First-principles data

* bare ($\bar{1}$11) surface of monoclinic ZrO$_{2}$, surface O atom (bonded to 2 Zr, and to B of the adsorbate; level with the adsorbate-free surface's top heavy atom) beside intact adsorbed BCl3, coverage 0.75 per nm²: r²SCAN on r²SCAN+rVV10 geometries Bader charge on O in the ground state -1.50 e, final-state Bader charge of O, including the core-hole charge -0.90 e
* bare monoclinic HfO2(001), surface O atom (bonded to 2 Hf, and to Si of the adsorbate; 0.1 Å above the adsorbate-free surface's top heavy atom) beside reacted SiHMe3 (split into C3H9Si (on Hf and O) and H (on Hf)), coverage 0.95 per nm²: r²SCAN on r²SCAN+rVV10 geometries (remark: the surface is metastable, as it has a lower form; other products may be lower) Bader charge on O in the ground state -1.50 e, final-state Bader charge of O, including the core-hole charge -0.88 e